| Formula | System | Functional | Remark | Result |
|---|---|---|---|---|
| unsupported 4-cation-layer (101) slab cleaved from ferroelectric o-ZrO2 (Pca21) | uncapped clean surfaces, c-axis polar | LDA on r²SCAN+rVV10 geometries | not checked against measurements | parent-crystal ΔE vs. bulk monoclinic (P21/c) 40.1 meV per cation; vacuum-level shift on going from the negatively to the positively polarised face -0.91 eV |
| a free-standing (001) film of 4 cation layers cut from tetragonal (P42/nmc) HfO2 | indexed on a 3.6 × 3.6 × 5.2 Å cell, with 2 × (O replaced by 2 F) on each face per 25 Å² cell | r²SCAN+rVV10 | not checked against measurements | parent-crystal ΔE vs. bulk monoclinic (P21/c) 127.8 meV per cation |
| vacuum-separated Hf0.5Zr0.5O2 (110) slab containing 6 cation planes and constructed from the tetragonal structure (space group P42/nmc) | indexed using lattice parameters 3.6, 3.6 and 5.2 Å, Hf planes alternating with Zr planes, 1 exchange(s) of type O → 2 Cl per 26 Å² on each of the two surfaces | one-shot HSE06 on r²SCAN+rVV10 orbitals and geometries | not checked against measurements | parent-crystal ΔE vs. bulk monoclinic (P21/c) 125.9 meV per cation |